First-principles data

Formula & Space group & Case & Theory & Remark & Result & measured \\
\hline
TiSnTaTe$_6$ & P3m1 & - & r2SCAN+D3(BJ) & - & mass density 7.063 g/cm3; ⟨d$_{NN}$⟩ 2.831 Å; a 3.869 Å; length of lattice vector c 20.19 Å; average Te-site bond length (3 nearest neighbors) 2.832 Å & - \\
CdZrO$_3$ & R$\bar{3}$ & - & hybrid DFT (HSE06) & - & mass density 6.303 g/cm3; ⟨d$_{NN}$⟩ 2.085 Å; a 5.542 Å; length of lattice vector c 14.96 Å; average Cd-site bond length (6 nearest neighbors) 2.351 Å & - \\
Ti4Mn2Ir4NiPtAl4 & I-42m & - & DFT (r2SCAN) & - & mass density 10.90 g/cm3; ⟨d$_{NN}$⟩ 2.576 Å; a 5.966 Å; length of lattice vector c 12.25 Å; average Ti-site bond length (14 nearest neighbors) 2.780 Å & - \\
BaRhCoSn$_2$ & P4/nmm & - & DFT (r2SCAN) & - & mass density 7.960 g/cm3; ⟨d$_{NN}$⟩ 2.810 Å; a 4.605 Å; length of lattice vector c 10.56 Å; average Co-site bond length (5 nearest neighbors) 2.635 Å & - \\
Sr$_2$Co$_4$CuSb$_3$ & P$\bar{4}$m2 & - & DFT (r2SCAN) & - & mass density 7.005 g/cm3; ⟨d$_{NN}$⟩ 2.700 Å; a 4.370 Å; length of lattice vector c 10.42 Å; mean first-shell distance at the Co site 2.547 Å & - \\
SrPdP$_2$O$_6$ & R3 & - & DFT (r2SCAN) & - & mass density 3.664 g/cm3; ⟨d$_{NN}$⟩ 1.666 Å; a 5.932 Å; length of lattice vector c 15.70 Å; average P-site bond length (6 nearest neighbors) 2.326 Å & - \\
VFe & P4/nmm & - & DFT (r2SCAN) & doubtful & mass density 7.159 g/cm3; ⟨d$_{NN}$⟩ 2.501 Å; a 2.920 Å; length of lattice vector c 5.810 Å; average Fe-site bond length (14 nearest neighbors) 2.680 Å & - \\
TaVAl$_6$ & Cmmm & - & DFT (r2SCAN) & - & mass density 5.428 g/cm3; ⟨d$_{NN}$⟩ 2.661 Å; a 5.365 Å; unit-cell parameter b 16.08 Å; length of lattice vector c 8.380 Å & - \\
Pb$_6$Cd$_4$Se$_4$TeS$_5$ & Pm & - & DFT (r2SCAN) & - & mass density 7.350 g/cm3; ⟨d$_{NN}$⟩ 2.882 Å; a 7.273 Å; unit-cell parameter b 4.175 Å; length of lattice vector c 17.26 Å; lattice parameter β (conventional cell) 98.25 ° & - \\
LaLuP$_2$ & Imma & - & DFT (r2SCAN) & - & mass density 6.355 g/cm3; ⟨d$_{NN}$⟩ 2.867 Å; a 8.221 Å; unit-cell parameter b 11.63 Å; length of lattice vector c 8.217 Å & - \\
C$_{24}$H$_{12}$Br$_6$ & P$\bar{1}$ & - & rVV10 & - & mass density 2.236 g/cm3; ⟨d$_{NN}$⟩ 1.309 Å; a 10.48 Å; unit-cell parameter b 10.92 Å; length of lattice vector c 11.19 Å; mean first-shell distance at the Br site 2.013 Å & - \\
KIn$_3$As$_2$Se$_2$ & P$\bar{4}$m2 & - & DFT (PBEsol) & - & mass density 4.543 g/cm3; ⟨d$_{NN}$⟩ 2.693 Å; a 4.281 Å; length of lattice vector c 13.79 Å; average K-site bond length (4 nearest neighbors) 3.162 Å & - \\
Sc$_2$NiAg & P4/mmm & - & DFT (PBEsol) & - & mass density 6.158 g/cm3; ⟨d$_{NN}$⟩ 2.772 Å; a 3.188 Å; length of lattice vector c 6.806 Å; average Ni-site bond length (8 nearest neighbors) 2.717 Å & - \\
BeTe & F$\bar{4}$3m & +1.2% uniaxial strain along [110] & hybrid DFT (HSE06) & - & mass density 5.049 g/cm3; ⟨d$_{NN}$⟩ 2.438 Å; minimum distance from Be to its nearest neighbors 2.438 Å; maximum distance from Be to its first-shell neighbors 2.449 Å; average lateral strain -0.238 % & unstrained BeTe (zincblende, F-43m): density = 5.09 g/cm³ (calculated (X-ray) density) \\
MgCN2 & C2/m & - & rev-vdW-DF2 & - & mass density 2.435 g/cm3; ⟨d$_{NN}$⟩ 1.475 Å; a 5.665 Å; unit-cell parameter b 3.270 Å; length of lattice vector c 5.101 Å; lattice parameter β (conventional cell) 111.8 ° & - \\
In$_2$Ga$_2$BN$_5$ & R3m & - & DFT (r2SCAN) & - & mass density 6.223 g/cm3; ⟨d$_{NN}$⟩ 1.863 Å; a 3.230 Å; length of lattice vector c 39.87 Å; mean first-shell distance at the N site 1.973 Å & - \\
Na$_4$Ga$_3$Ge & Pmm2 & - & DFT (r2SCAN) & - & mass density 2.946 g/cm3; ⟨d$_{NN}$⟩ 2.754 Å; a 4.278 Å; unit-cell parameter b 4.802 Å; average Na-site bond length (7 nearest neighbors) 3.254 Å & - \\
PuPd$_3$C & Pm$\bar{3}$m & - & DFT (PBEsol) & - & mass density 12.36 g/cm3; ⟨d$_{NN}$⟩ 2.306 Å; a 4.260 Å; average Pd-site bond length (2 nearest neighbors) 2.130 Å & - \\
PbZn$_4$S$_3$Se$_2$ & C2/m & - & DFT (r2SCAN) & - & mass density 6.047 g/cm3; ⟨d$_{NN}$⟩ 2.531 Å; a 12.41 Å; unit-cell parameter b 3.716 Å; length of lattice vector c 9.670 Å; lattice parameter β (conventional cell) 117.1 ° & - \\
AsAl$_3$N$_3$Sb & Cm & - & DFT (r2SCAN) & - & mass density 3.465 g/cm3; ⟨d$_{NN}$⟩ 1.933 Å; a 12.92 Å; unit-cell parameter b 3.097 Å; length of lattice vector c 8.921 Å; lattice parameter β (conventional cell) 120.8 ° & - \\
KRb3Li4Te4 & Pmm2 & - & hybrid DFT (HSE06) & - & mass density 3.620 g/cm3; ⟨d$_{NN}$⟩ 3.106 Å & - \\
CdPbAs$_2$ & Ama2 & - & DFT (r2SCAN) & - & mass density 6.476 g/cm3; ⟨d$_{NN}$⟩ 2.659 Å; a 8.816 Å; unit-cell parameter b 8.781 Å; length of lattice vector c 12.44 Å; average Pb-site bond length (4 nearest neighbors) 2.747 Å & - \\
PdNi$_2$Zn & P4/mmm & - & DFT (PBEsol) & - & mass density 9.928 g/cm3; ⟨d$_{NN}$⟩ 2.548 Å; a 3.603 Å; length of lattice vector c 3.726 Å; average Zn-site bond length (12 nearest neighbors) 2.577 Å & - \\
Ru7Al3 & C2/m & - & DFT (r2SCAN) & - & mass density 9.633 g/cm3; ⟨d$_{NN}$⟩ 2.550 Å; a 12.52 Å; unit-cell parameter b 4.316 Å; length of lattice vector c 5.193 Å; lattice parameter β (conventional cell) 104.3 ° & - \\
HfMo2Se4Te2 & Cm & - & r2SCAN+rVV10 & - & mass density 7.340 g/cm3; ⟨d$_{NN}$⟩ 2.597 Å; a 13.73 Å; unit-cell parameter b 3.446 Å; length of lattice vector c 10.51 Å; lattice parameter β (conventional cell) 121.0 ° & - \\
La$_4$PTe$_3$ & Cmmm & - & DFT (r2SCAN) & - & mass density 6.154 g/cm3; ⟨d$_{NN}$⟩ 3.095 Å; a 9.151 Å; unit-cell parameter b 12.80 Å; length of lattice vector c 4.467 Å; average P-site bond length (6 nearest neighbors) 3.001 Å & - \\
GaFeTa$_2$O$_8$ & Cm & - & hybrid DFT (HSE06) & - & mass density 6.753 g/cm3; ⟨d$_{NN}$⟩ 1.896 Å; a 12.54 Å; unit-cell parameter b 3.821 Å; length of lattice vector c 6.627 Å; lattice parameter β (conventional cell) 107.6 ° & - \\
Li2SiS2Se & Imm2 & - & DFT (PBEsol) & - & mass density 2.536 g/cm3; ⟨d$_{NN}$⟩ 2.225 Å; a 3.701 Å; unit-cell parameter b 11.41 Å; length of lattice vector c 5.735 Å; average Li-site bond length (4 nearest neighbors) 2.437 Å & - \\
Sc2O3 & P63/mmc & - & DFT (PBEsol) & - & mass density 3.793 g/cm3; ⟨d$_{NN}$⟩ 2.052 Å; a 3.395 Å; length of lattice vector c 12.10 Å; mean first-shell distance at the Sc site 2.099 Å & Sc2O3 (cubic, Ia-3): density = 3.86 g/cm³ (293 K) \\
HfMoPtS$_6$ & Cm & - & r2SCAN+rVV10 & - & mass density 6.155 g/cm3; ⟨d$_{NN}$⟩ 2.399 Å; a 13.03 Å; unit-cell parameter b 3.462 Å; length of lattice vector c 8.227 Å; lattice parameter β (conventional cell) 105.8 ° & - \\
GeSnO$_2$I$_2$ & P4mm & - & r2SCAN+rVV10 & - & mass density 5.987 g/cm3; ⟨d$_{NN}$⟩ 2.570 Å; a 3.700 Å; length of lattice vector c 9.666 Å; mean first-shell distance at the I site 3.726 Å & - \\
W$_2$MnPd$_9$ & P4/mmm & - & DFT (r2SCAN) & - & mass density 12.78 g/cm3; ⟨d$_{NN}$⟩ 2.711 Å; a 3.897 Å; length of lattice vector c 11.81 Å; average W-site bond length (12 nearest neighbors) 2.752 Å & - \\